Simulation summary

r2SCAN run on PdAl4Si (R-3m) finished: density = 3.85 g/cm³, energy above competing phases = 29 meV/atom, cohesive energy = 4.17 eV/atom, states at Fermi level = 0.29 per eV per atom
RPBE run on NiCdIn₄ (I4/mcm), (110) surface, slab: large (remark: relaxed again to a volume 9% larger than its try's) finished: adsorption energy of H by RPBE = 0.127 eV, adsorption energy of CO by RPBE = -0.95 eV, adsorption energy of H less that of CO by RPBE = 1.08 eV
r²SCAN+rVV10 run on PtSe (P42/mmc) (remark: with spin-orbit coupling) finished: energy above competing phases = 64 meV/atom
r²SCAN+D4 run on Sb₂OSe₂ (C2/m) finished: shear modulus = 19 GPa, Young's modulus = 46 GPa
r2SCAN run on MgAg₇Zn₄ (P1̄), (120) surface finished: surface energy = 0.92 J/m2
r²SCAN+rVV10 run on (NH3OH)2C4O4N10·H2O (P21) finished: density = 1.89 g/cm³, energy above competing phases = 552 meV/atom, cohesive energy = 4.10 eV/atom
rev-vdW-DF2 run on PbSi₁₅F₆₄ (P4̄3m) finished: net moment = 0.00 μB/atom
r2SCAN run on LuNi4B (P6/mmm) finished: net moment = 0.00 μB/atom
r2SCAN run on CaLa₈Ir₄ (C2/m) finished: density = 6.97 g/cm³, energy above competing phases = 8 meV/atom, cohesive energy = 5.39 eV/atom, states at Fermi level = 0.78 per eV per atom
r²SCAN+rVV10 run on Cu3Ga3Te4Se2 (C2), (11-1) surface finished: surface energy = 0.50 J/m2
r2SCAN run on YHf2N3 (P-3m1), (10-12) surface, slab: large finished: adsorption energy of O by r2SCAN = -1.54 eV
r2SCAN run on TaNb5C4 (C2/m), dilute Si solute finished: heat of solution of Si on C's site = 2.01 eV, heat of solution of Si on C's site at saturation = 3.49 eV, change of volume by one atom of Si on C's site = 10.8 Å³
G₀W₀@r²SCAN (with r²SCAN's spin-orbit coupling added) run on MgCd₂S₃ (Cmc2₁) finished: computed least direct gap by G0W0 with spin-orbit coupling = 3.42 eV, computed excess of the least direct gap over the band gap by G0W0 with spin-orbit coupling = 0.00 eV
r2SCAN run on TiNbSbO₆ (Pna2₁) finished: volume = 12.9 Å³/atom
r2SCAN run on Sc₆S₅ (C2/m), (101̄) surface finished: surface energy = 0.70 J/m2
the study of a defect (r²SCAN, against HSE06's band edges) run on Al₂GeTe (I4̄2d), Ni_Al finished: defect's formation energy in mid-gap, under the growth that favours it = 3.15 eV
r2SCAN run on V₆CoNi (Pm3̄), (312) surface, ISPIN = 1 finished: surface energy = 3.15 J/m2
r²SCAN with spin-orbit coupling, by independent particles and with the shift to HSE06's gap, at long wavelengths run on Pb7ZnTi8O24 (Pm-3m), gap: HSE06, wavelength: 589, thickness: 500 finished: long-wave refractive index by independent particles with spin-orbit coupling = 2.65, long-wave birefringence by independent particles with spin-orbit coupling = 0.000
r²SCAN+U+rVV10 run on BaV₃O₈ (P2₁/m) finished: volume = 13.2 Å³/atom
r2SCAN run on Mg₄Cu (P4/mbm) finished: net moment = 0.00 μB/atom
r2SCAN run on Y₃PtAg₂ (P4/mmm), (213) surface finished: surface energy = 1.13 J/m2
r2SCAN run on Ba3SbN (Pnma), (120) surface finished: surface energy = 0.49 J/m2
r²SCAN+rVV10 run on Zn5Se4S (I-4), (120) surface finished: surface energy = 0.58 J/m2
r²SCAN+rVV10 run on SrSb₂ (P2₁/m), (102̄) surface finished: ionization energy = 3.50 eV